First-principles data

crystal	space group	system	method	remark	isotropic ¹¹⁵In hyperfine coupling a [MHz]	axial ¹¹⁵In hyperfine coupling b (A∥ = a + 2b) [MHz]
Si	-	In_Si–Au_Si, charge 0, spin 1, about C3v symmetry, nucleus: In with 3 Si at 2.54 Å and 1 Au at 2.75 Å, part of the defect, 2.75 Å from the atom with the most spin	DFT-HSE06	the ground state is unsure; the isotropic part lacks core polarization	-59.8	-4.18
bixbyite In2O3	Ia-3	Te on O's site, charge +1, spin 1/2, about C1 symmetry, nucleus: In with 6 O at 2.13 to 2.22 Å, 5.51 Å from the atom with the most spin	r2SCAN on HSE06 geometries	this charge is never the stable one; the isotropic part lacks core polarization	62.0	1.58
GaInO₄Zn	P2/m	V_O, Ga and Zn ordered in rows, charge +1, spin 1/2, on the O site with 3 In and 1 Zn at a mean 2.12 Å, about Cs symmetry, nucleus: In with 5 O at 2.12 to 2.20 Å, with the most spin	DFT-HSE06	this charge is never the stable one; the isotropic part lacks core polarization	1045	30.8
monoclinic HfO₂	-	Liᵢ–In_Hf, charge -1, spin 1/2, about C1 symmetry, nucleus: In with 7 O at 2.14 to 2.42 Å and 1 Li at 2.42 Å, part of the defect, 4.95 Å from the atom with the most spin	PBEsol on HSE06 geometries	this charge is never the stable one; the isotropic part lacks core polarization	48.7	0.07
β-Ga₂O₃	-	S_O–In_Ga, charge +1, spin 1/2, on the O site with 3 Ga at a mean 1.91 Å and the Ga site with 6 O at a mean 2.00 Å, about C1 symmetry, nucleus: In with 5 O at 2.06 to 2.18 Å and 1 S at 2.53 Å, part of the defect, 2.53 Å from the atom with the most spin	r2SCAN on HSE06 geometries	this charge is never the stable one; the isotropic part lacks core polarization	36.2	21.1
cubic diamond (C)	-	In_C, charge 0, spin 1/2, about C3v symmetry, nucleus: In with 12 C at 1.89 to 2.61 Å, part of the defect, 1.95 Å from the atom with the most spin	DFT-HSE06	the isotropic part lacks core polarization	-364	151
InP	-	Hᵢ–V_P, charge +1, spin 1/2, about Cs symmetry, nucleus: In with 3 P at 2.56 to 2.60 Å, with the most spin	DD-PBE0 on HSE06 geometries	this charge is never the stable one; the isotropic part lacks core polarization	2490	112